{"compound": "SrCd4S5", "space_group": "R-3m, no. 166", "system": "3 GPa", "method": "DFT-PBEsol", "cell length a [Å]": 3.875, "unit-cell edge length c [Å]": 46.67, "density ρ [g/cc]": 5.726, "mean nearest-neighbour (NN) spacing [Å]": 2.704, "smallest first-neighbour distance of sulfur [Å]": 2.674, "longest S bond length in the first coordination shell [Å]": 2.868}
{"compound": "Hf2NbO6", "space_group": "P-3m1", "system": "+1.5% uniaxial strain along [1-100], other dimensions held", "method": "RPBE", "calculated band gap [eV]": 0.00}
{"compound": "Mn3FeSi4", "space_group": "R3, no. 146", "system": "shear strain of +1.5% between the [1-100] and [11-20] directions", "method": "DFT-PBEsol", "D(E) averaged from about 0.2 eV below to about 0.2 eV above E_F [states/eV per atom]": 0.764, "spin polarization near the Fermi level [%]": -39.18, "largest local spin magnetic moment μ_spin [μB]": 0.807, "elastic strain energy [meV atom⁻¹]": 1.159, "shear stress τ [GPa]": 2.237}
{"compound": "Ir2PtCuAl8", "space_group": "C222", "method": "DFT-PBE", "D(E) averaged from about 0.4 eV below to about 0.4 eV above E_F [states/eV per atom]": 0.422}
{"compound": "Cd2SeS", "space_group": "P63mc", "method": "Stillinger-Weber (force field)", "V/N [Å³/atom]": 26.2}
{"compound": "CoRh4Al5", "space_group": "P4/m", "method": "DFT-PBEsol", "cell length a [Å]": 6.578, "unit-cell edge length c [Å]": 2.952, "density ρ [g/cc]": 7.870, "mean nearest-neighbour (NN) spacing [Å]": 2.523, "smallest first-neighbour distance of cobalt [Å]": 2.493, "longest Co bond length in the first coordination shell [Å]": 2.493}
{"compound": "ordered CaZr0.5Ti0.5O3", "space_group": "P4/mmm, no. 123", "method": "DFT-PBEsol", "heat of formation [eV/atom]": -3.17}
{"compound": "ordered Ga0.2Al0.8P0.8As0.2", "space_group": "R3m, no. 160", "system": "2 GPa", "method": "DFT (LDA)", "hole eff. mass (directional harmonic avg.) [m_e]": 0.317}
{"compound": "ordered MoS0.5Se0.5Te", "space_group": "P3m1, no. 156", "method": "r2SCAN+rVV10", "V/N [Å³/atom]": 22.4}
{"compound": "MgCu2", "space_group": "Fd-3m", "method": "DFT-PBEsol", "remark": "without LO-TO splitting", "maximum zone-center phonon frequency (no LO-TO splitting) [cm^-1]": 314}
{"compound": "AgSbBr4", "system": "atomically thin sheet", "method": "DFT-HSE06", "IP [eV]": 6.79}
{"compound": "BaSrRuHfO6", "space_group": "F-43m", "method": "MACE-MPA-0 (machine-learned potential)", "lowest zone-center optical phonon frequency (negative if imaginary) [cm^-1]": -37.98}
{"compound": "ZnIn", "space_group": "C2/m, no. 12", "method": "DFT-PBE", "D(E) averaged from about 0.2 eV below to about 0.2 eV above E_F [states/eV per atom]": 0.365, "direction-averaged ω_p [eV]": 9.802, "direction-averaged ρλ [10⁻¹⁶ Ω m²]": 7.546}
{"compound": "Pb5Ge3O8", "space_group": "Cm, no. 8", "method": "PBE0@PBE", "calculated band gap [eV]": 2.46}
{"compound": "B3 magnesium monoxide", "method": "DFT-PBE", "energy relative to wurtzite [meV atom⁻¹]": 33.22}
{"compound": "CoAuCuIn", "space_group": "F-43m, no. 216", "method": "DFT (LDA)", "heat of formation [eV/atom]": 0.05}